{"compound": "H₃PO₄-aided aqueous reaction of water with the SiO₂ model cluster Si(OSiH₃)₂(OCH₃)-OSiH₃ that breaks the Si–O bond", "system": "3 further explicit waters, etchant at 1 mol/L, associative path", "method": "ωB97M-V/C-PCM//B3LYP-D4", "remark": "this method missed its lab check", "Gibbs free energy of the third intermediate (adduct) relative to the separated reactants at 25 °C [kJ/mol]": 72.1, "Gibbs energy of the fourth transition state relative to the separated reactants (Si-O breaks and 3 H transfers, 25 °C) [kJ/mol]": 123.5, "Gibbs free energy of the product complex relative to the separated reactants at 25 °C [kJ/mol]": 44.3}